r2SCAN, from the optical spectrum gives tetragonal RbTe2 (space group I4/mmm, no. 139) a plasma frequency of the conduction electrons of 6.62 eV.

r2SCAN, from the optical spectrum gives orthorhombic Mg3Zr9C2N10 (space group Cmmm, no. 65) a plasma frequency of the conduction electrons of 4.80 eV.